Computed values

RPBE predicts that B2 MnZn (Pm-3m) (-0.8% biaxial strain in the (001) plane) has a density of states within about 0.4 eV of the Fermi energy of 0.551 states/eV per atom, a largest local magnetic moment (spin contribution) of 3.734 μ_B, an E(ε) − E(0) of -0.358 meV atom⁻¹ and a mean in-plane stress σ∥ (positive = tensile) of -0.123 GPa. In experiments on unstrained Mn0.50Zn0.50 (alloy, β1, CsCl type, Pm-3m), the ordered moment is 3.4 μB (for Mn, canted, total Mn moment, neutron diffraction).
HSE06@PBE gives cubic perovskite cesium calcium fluoride (Pm-3m, no. 221) a theoretical bandgap of 9.41 eV.